PBEsol on r2SCAN+rVV10 geometries gives an orthorhombic (Pca2_1) Hf0.5Zr0.5O2(001) ferroelectric capacitor with Mo(110) electrodes at zero bias (8 cation planes thick, ordered alloy, bcc Mo strained to fit the film, abrupt single-domain model, polarization counted from cubic fluorite, with Ti in place of all the outermost cations at its top interface, polarized toward the top interface) (remark: not checked against measurements) a change in electron barrier height at the top interface relative to the stoichiometric interface of 0.63 eV.
PBEsol on r2SCAN geometries predicts that a substitutional Cd impurity at the Ru site in RuTi (Pm-3m) (remark: not checked against measurements) has a defect formation energy of dissolved Cd, chemical potentials fixed by bulk Cd and bulk Ru of 2.45 eV.
DFT (r2SCAN) gives the S interstitial in B4 zinc oxide (at the global minimum of its migration energy profile) (remark: a rival form or path lies close; not checked against measurements) an algebraically smallest eigenvalue of Pij, the elastic dipole tensor, in the +2 charge state with EF at the valence-band edge (positive if the crystal expands) of 22.7 eV, an intermediate principal component of the defect elastic dipole in charge state +2, Fermi energy at the valence-band maximum, positive for a defect that expands the host of 26.4 eV and a P_max(q = +2, EF = E_VBM), largest eigenvalue of the elastic dipole tensor (positive = expansion) of 30.9 eV.
DD-PBE0 on HSE06 geometries gives a substitutional La impurity at the Hf site paired with the H interstitial in HfSiO4 (hafnium silicate) (I41/amd) (charge +2, spin 1, about C1 symmetry, nucleus: La with 8 O at 2.33 to 2.47 Å and 1 H at 2.65 Å, part of the defect, 4.78 Å from the atom with the most spin) (remark: the defect's images may have set the spin's place) a ∫(ρ↑ − ρ↓) dV over the atom's Voronoi cell of 0.007 electrons.
rev-vdW-DF2//r2SCAN+rVV10 gives initially bare Au(100), after adsorbing 11.9 H per nm² (1.34 nm² cell) (remark: r2SCAN+rVV10 missed its lab check on level shifts) an electronic work function of 5.35 eV and a modification-induced work function change, ΔΦ of 0.04 eV.
HISS predicts that W_Ga + H near the interface of amorphous HfO2 on amorphous InGaZnO4 (depth in a-InGaZnO4 = 2.8 Å, relative to interface 1) (remark: one site in one model; includes a wider rearrangement of the stack; an unsure charge correction; its depth differs with its charge; not checked against measurements) has an energy change on passivation, atoms exchanged with H2 molecules, Fermi level at midgap of amorphous InGaZnO4 (negative if exothermic) of -1.90 eV.
optB88-vdW//rev-vdW-DF2 predicts that the reaction Cu(cyclo[CCHCHCHCH])* → Cu* + cyclo[CCHCHCHCH]* on Al/Cu-terminated θ-CuAl2(101) (remark: the same calculation in rev-vdW-DF2 missed its lab check) has an energy barrier for the surface reaction from the adsorbed initial state of 0.55 eV.
harmonic transition-state theory on optB88-vdW//rev-vdW-DF2 gives the reaction MoCp(CO)2(NO)* → MoCp(CO)(NO)* + CO* on Mo(110) precovered with 9.1 NH per nm² (supercell area of 1.75 nm²) (remark: the same calculation in rev-vdW-DF2 missed its lab check on clean surfaces' barriers; the layer has a lower arrangement that the search missed; the barrier may be too high, as the path starts above the reactants' lowest state; may be too fast, as any rise to the separated fragments isn't counted) a base-10 logarithm of the forward reaction rate constant in s⁻¹ at 200 °C of 0.0, a base-10 logarithm of the forward reaction rate constant in s⁻¹ at 300 °C of 2.4, a base-10 logarithm of the forward reaction rate constant in s⁻¹ at 400 °C of 4.1 and a base-10 logarithm of the reaction probability per incident gas molecule at 300 °C, if not blocked by the layer of 0.0.
dielectric-dependent range-separated hybrid r2SCAN gives a neighbouring pair of P_Se substitutions in the same Se sublayer of a free-standing 2H-WSe2 monolayer (remark: a charge is only barely stable) a preferred charge state when the Fermi level lies at the middle of the band gap of -1 e, a stable charge state, max. of 1 e and a most negative stable charge state of -2 e.
PBEsol on HSE06 geometries predicts that a substitutional Hf impurity at the Al site paired with a substitutional Zr impurity at the Al site in wurtzite aluminum nitride (P63mc) (charge +1, spin 1/2, about C1 symmetry, nucleus: Zr with 4 N at 2.04 to 2.10 Å, part of the defect and with the most spin) has a ∫(ρ↑ − ρ↓) dV over the atom's Voronoi cell of 0.297 electrons.
DFT (r2SCAN) gives Ti2AlN (P63/mmc) (MAX-phase structure under uniaxial tensile stress along [0001], lateral and shear stresses relaxed to zero) (remark: this method missed its lab check) an ideal tensile strength (first maximum of the true stress) of 30.9 GPa and a normalised ideal strength σid/E of 0.114.
harmonic transition-state theory on r2SCAN+rVV10//rev-vdW-DF2 predicts that the reaction Ni(EtCp)2* → Ni(cyclo[C(CHCH3)CHCHCHCH])(EtCp)* + H* on Al/Ni-terminated NiAl(110) precovered with 11.0 H per nm² (supercell area of 1.64 nm²) (remark: the same calculation in rev-vdW-DF2 missed its lab check on clean surfaces' barriers; may be too fast, as any rise to the separated fragments isn't counted) has a base-10 logarithm of the forward reaction rate constant in s⁻¹ at 200 °C of -0.3, a base-10 logarithm of the forward reaction rate constant in s⁻¹ at 300 °C of 1.9, a base-10 logarithm of the forward reaction rate constant in s⁻¹ at 400 °C of 3.5 and a base-10 logarithm of the reaction probability per incident gas molecule at 300 °C, if not blocked by the layer of -9.4.